1. monoclinic ordered Sn2.5Ge1.5C (space group Cm): r²SCAN lowest optical-branch frequency at the BZ center (negative for an imaginary mode) 53.50 cm⁻¹